Simulation summary

Ge (Fd-3m), under [111] uniaxial compressive stress / DFT-r2SCAN / distance between the Ge-Ge neighbours that the load stretches most (at 0% compressive strain): 2.460 Å / distance between the Ge-Ge neighbours that the load stretches most (at 0.8% compressive strain): 2.458 Å / distance between the Ge-Ge neighbours that the load stretches most (at 2% compressive strain): 2.455 Å / distance between the Ge-Ge neighbours that the load stretches most (at 4% compressive strain): 2.451 Å / distance between the Ge-Ge neighbours that the load stretches most (at 6% compressive strain): 2.448 Å / distance between the Ge-Ge neighbours that the load stretches most (at 8% compressive strain): 2.446 Å